MoP (P-6m2, #187), free-standing (10-10) nanofilm (thickness 1.12 nm), 8 atomic layers thick, inequivalent surfaces, P-terminated top covered by an ordered chlorine overlayer at 9.7 atoms nm⁻²; DFT-r2SCAN; density of states at the Fermi level (per atom of the conductor) 0.538 states/(eV atom)
N_O defect in a-In-Ga-Zn-O with a cation ratio of In:Ga:Zn = 5:1:6, on a threefold-coordinated O site with Zn (1.90, 1.93 Å) and In (2.09 Å) neighbors in the pristine host; DFT-r2SCAN (remark: a learned potential made the glass; not checked against measurements, and a related check on crystals missed; a single hole may be bound too weakly; one site in one model); effective correlation energy U 0.45 eV
distorted form of the adsorbate-free c-TaN(100) surface, N atom (bonded to 2 C, and to Ta of the surface) of intact adsorbed pyridine, adsorbate coverage of 0.65 per nm²; RPBE ΔSCF on r²SCAN+rVV10 geometries (remark: not checked against measurements; the thin slab distorts; the surface is metastable, as it has a lower form; the slab is probably too thin, so it may be 0.4 eV off); core-level N 1s binding-energy shift (relative to N bonded to 2 C in gaseous pyridine, after adding the adsorbate-free surface's work function) -3.00 eV
gaseous P(SiH3)2⁺, singlet, rearranged, cation of: bis(silyl)phosphorus; ωB97X-D3(BJ); shortest P-Si distance 2.097 Å
methylated amorphous SiO2 (a model of SiOCH), with 2.8 Si-CH3 and 1.4 OH per nm², reaction O-H* + SiH3(NiPr2) → O-SiH2(NiPr2)* + H2 (SiH3(NiPr2) = (diisopropylamino)silane), 1.45 nm² cell; optB88-vdW//r²SCAN+rVV10 (remark: not checked against measurements; one patch of a glass that a learned potential made; the slab may have a lower form); reaction energy (from the separated reactants to the adsorbed products) -1.87 eV; reaction energy (from the separated reactants to the separated products) -1.80 eV; desorption energy of the gaseous product 0.07 eV
adsorbed PH on the Ni-terminated (100) surface of δ-Ni2Si (axis convention b < a < c); optB88-vdW//rev-vdW-DF2 (remark: the same calculation in rev-vdW-DF2 missed its lab check); formation energy (against PH3(g) and H2(g)) -1.15 eV
gas-phase ion-pair dissociation e⁻ + SrH2 → SrH⁺ + H⁻ + e⁻; ωB97M-V//ωB97X-D3(BJ) (remark: not checked against measurements); thermochemical threshold energy at 0 K 6.94 eV
amorphous form of In2O3, O atom (bonded to 4 In at 2.09 to 2.33 Å), no defects, quench #1; LAK on r²SCAN geometries (remark: such values missed their lab check; a learned potential made the glass); quadrupole coupling C_Q of ¹⁷O 1.13 MHz
pristine W(110), reaction AlMe3 → C3H8Al* + H* (by C-H scission; AlMe3 = trimethylaluminium) at a full inhibitor layer of bis(dimethylamino)dimethylsilane (bound by SiMe2(NMe2)2 → SiC4H12N* + C2H6N*; 1.3 per nm²), 1.48 nm² periodic slab, gas held at 10 Pa; transition-state theory on rev-vdW-DF2//r²SCAN+rVV10 (remark: not checked against measurements; a higher saddle may lie on the way; from a constrained structure, not a true saddle; the top may be a constrained point on the way into the layer; with estimated vibrations); log10 of the rate constant of the reaction from the adsorbed state in s⁻¹ (250 °C) 5.3
a-Al2O3 with an OH site density of 7.2 sites/nm², reaction Mo(CO)6 → Mo(CO)5* + CO at a full inhibitor layer of butanoic acid (bound by nPrCOOH + OH* → C4H7O2* + H2O; 4.5 per nm²), 1.11 nm² periodic slab, gas held at 10 Pa; transition-state theory on optB88-vdW//r²SCAN+rVV10 (remark: not checked against measurements; a surface atom is drawn up, over an unknown barrier; from a constrained structure, not a true saddle; one patch of a glass that a learned potential made; the slab has a lower form; with estimated vibrations); log10 of the rate constant of the reaction from the adsorbed state in s⁻¹ (250 °C) -35.8
gas-phase DI process e⁻ + GaCl2(OH) → 2e⁻ + GaCl2⁺ + OH; B2GP-PLYP-D3(BJ)//ωB97X-D3(BJ) (remark: not checked against measurements); thermochemical threshold energy at 0 K 12.35 eV
amorphous In-Ga-Zn-O (In:Ga:Zn = 2:1:1), O atom (bonded to 3 In; 3.97 Å from the defect) at interstitial H (charge -1; as a hydroxyl; nearest metals In at 2.5 Å, Zn at 2.5 Å, In at 2.6 Å, In at 2.6 Å and Zn at 2.7 Å); DFT-r2SCAN (remark: such values missed their lab check; a learned potential made the glass; metals trap two of the electrons, and in HSE06 such forms are almost never as stable as charge +1; the sign means little, as η is near 1); quadrupole coupling C_Q of ¹⁷O 3.94 MHz; field-gradient asymmetry η 0.91
gaseous IrF2(NH2)⁺, cation of: amidodifluoroiridium; ωB97M-V//ωB97X-D3(BJ); ground-state spin multiplicity 2
gaseous InMe3(NH3), name: amminetrimethylindium; ωB97M-V//ωB97X-D3(BJ) (remark: not checked against measurements); vertical ionization energy 8.48 eV; adiabatic ionization energy 7.48 eV
SiBr3N(CH3)2 on Si-terminated TaSi2(10-12); rev-vdW-DF2 (remark: this method missed its lab check on binding energies); harmonic free energy of adsorption at 10 Pa (200 °C) 0.65 eV; harmonic free energy of adsorption at 10 Pa (300 °C) 0.94 eV; harmonic free energy of adsorption at 10 Pa (400 °C) 1.23 eV
gaseous Ni(MeCp)H, name: hydrido(methylcyclopentadienyl)nickel; PBE0-D3(BJ)//ωB97X-D3(BJ) (remark: the singlet is spin-contaminated, so the true gap is probably about twice this); electronic energy of the singlet relative to the triplet 0.40 eV
bare Au(111), ordered monolayer of the thiol C8H18S (R-SH → RS* + ½ H2, R = octyl), 5.49 molecules per nm², 2 per cell; r²SCAN+rVV10 on rev-vdW-DF2 geometries (remark: not checked against measurements; without the herringbone reconstruction); work function of the uncoated surface 5.28 eV
the second transition state in the aqueous cleavage of the Si-O bond of SiF3-OSiF3 (a cluster model of SiO2) by F⁻, 3 further explicit waters, etchant at 1 mol/L, associative path; at this point: Si-O forms; ωB97M-V/SMD//B3LYP-D4; Si-O Wiberg bond order (bond to the leaving group) 0.60; intrinsic atomic orbital charge on the central Si 2.06 e; intrinsic atomic orbital charge on the leaving O -1.02 e; Si-O Wiberg bond order (forming bond) 0.04
clean NiAl(110), O atom (in OH; bonded to H, and to Al and Ni of the surface; donating an H bond to O) of reacted acetic acid (split into C2H3O (on Al and Ni) and OH (on Al and Ni)), adsorbate coverage of 1.08 per nm²; RPBE ΔSCF on r²SCAN+rVV10 geometries (remark: its lab check passed, but had no case like this; other products may be lower); core-level O 1s binding energy (from the Fermi level, calibrated to one measured line) 531.28 eV
reaction MoCpCl2* → MoCl2* + (Cp)* on Mo(110); harmonic transition-state theory on rev-vdW-DF2 (remark: this method missed its lab check on barriers; only an estimate, as no saddle converged); log10 of the forward rate constant in s⁻¹ (200 °C) 4.1; log10 of the forward rate constant in s⁻¹ (300 °C) 5.5; log10 of the forward rate constant in s⁻¹ (400 °C) 6.5; log10 of the backward rate constant in s⁻¹ (300 °C, per site at unit coverages) 1.2
gaseous borazine⁺, doublet, cation of: borazine; ωB97X-D3(BJ); zero-point energy 2.480 eV
free-standing SnO2(110) thin film (rutile, P42/mnm, 4 cation layers), adsorbate-free; PBEsol on r²SCAN+rVV10 geometries (remark: not checked against measurements); surface energy (mean of both faces) 1.1 J/m2; energy relative to the bulk rutile (P42/mnm) phase 381.1 meV per cation; magnitude of the difference between its faces' vacuum levels 0.00 eV
gas-phase DI process e⁻ + B(GeH3)Cl2 → 2e⁻ + BCl2⁺ + GeH3; ωB97M-V//ωB97X-D3(BJ) (remark: not checked against measurements); thermochemical threshold energy at 0 K 10.70 eV
gaseous SBr2, name: sulfur dibromide; binary-encounter-Bethe (BEB) theory on Hartree-Fock orbitals with an ωB97M-V threshold (remark: not checked against measurements); peak total electron-impact ionization cross section 11.2 Å²; electron energy at the peak of the ionization cross section 62 eV
bare TiN(100) versus amorphous Si3N4 with 4.3 NH2 and 4.3 NH per nm², initial uptake of RuO4 after the inhibitor ethanethiol (100 Pa; a layer with a one-molecule gap in each cell wherever it stays), precursor at 10 Pa; transition-state theory on optB88-vdW//r²SCAN+rVV10 (no better than guessing on published processes) (remark: r2SCAN+rVV10 missed its lab check on sticking probabilities; first steps on ideal surfaces, not a film's selectivity; one patch of a glass that a learned potential made; the limits are for a further step that takes 1 s or no time; the slab has a lower form; this approach missed its lab check on selectivity; uptake on TiN(100) is rough); lower limit of log10 of the uptake rate on TiN(100) over that on Si3N4 (350 °C) 6.7; upper limit of log10 of the uptake rate on TiN(100) over that on Si3N4 (350 °C) 8.4
neutral He atom interacting with a neutral Pd atom in vacuum, lowest-lying state found, taken as positive with the positive pole at Pd; scalar-relativistic r²SCAN; dipole moment (1.3 Å apart) 1.17 D; dipole moment (1.4 Å apart) 0.91 D; dipole moment (1.5 Å apart) 0.68 D; dipole moment (1.6 Å apart) 0.48 D; dipole moment (1.8 Å apart) 0.19 D; dipole moment (2 Å apart) 0.02 D
neutral He atom interacting with a neutral Cr atom in vacuum, most stable electronic state found, E = 0 for the dissociated atoms; scalar-relativistic CCSD(T) (remark: not checked against measurements); interaction energy (1.3 Å apart) 3.462 eV; interaction energy (1.4 Å apart) 2.413 eV; interaction energy (1.5 Å apart) 1.650 eV; interaction energy (1.6 Å apart) 1.170 eV; interaction energy (1.8 Å apart) 0.661 eV; interaction energy (2 Å apart) 0.420 eV
amorphous Si3N4 with 4.3 NH2 and 4.3 NH per nm², etch step (*N)3SiF + HF(g) + H2O(g) → (*N)2SiF2 + *NH + H2O(g) (HF breaking the Si-N back bond, with H2O as the proton's relay), at the Si that starts bonded to F at 1.61, N at 1.74, N at 1.74 and N at 1.75 Å, whose 1.74 Å bond breaks, 1.16 nm² cell; HSE06-D3(BJ)//r²SCAN+rVV10 with a CCSD(T) cluster correction (remark: not checked against measurements; one patch of a glass that a learned potential made; one site of one small amorphous model; the surface is metastable, as it has a lower form); co-adsorption energy of both molecules before reaction (negative if bound) -1.13 eV
gaseous MoO(OH), name: hydroxooxomolybdenum; ωB97X-D3(BJ); shortest Mo-O distance (center to ligand) 1.672 Å; longest Mo-O distance (center to ligand) 1.892 Å; O-Mo-O angle 142 degrees
polar orthorhombic ZrO2 (space group Pca2₁), (001) film, biaxial strain ε = -2%, lowest-lying unconstrained +P to −P path found, 32 f.u.; DFT-PBEsol (remark: not checked against measurements; the path passes a structure below both polar states); switching barrier 25.8 meV per formula unit
bare Ge(100), with buckled dimers (p(2×2)), reaction Hf(NMe2)4 → Hf(NMe2)3* + NMe2* (dissociative adsorption), 1.28 nm² cell; RPBE//r²SCAN+rVV10 (remark: not checked against measurements); adsorption energy before reaction (negative if bound) -0.02 eV; reaction energy (from the separated reactants to the product) 0.37 eV
ZrO2 (polar orthorhombic Pca2₁) doped with In on 12.5% of the cation sublattice and charge-balanced by vacancies on 3.12% of O sites, σ = 0, Zr28In4O62 SQS (one configuration), homogeneous P reversal through P4_2/nmc; r²SCAN+rVV10 (remark: this method missed its lab check; real films switch at far lower fields); intrinsic coercive field from the path's steepest slope (forward) 9.4 MV/cm; intrinsic coercive field from the path's steepest slope (backward) 6.0 MV/cm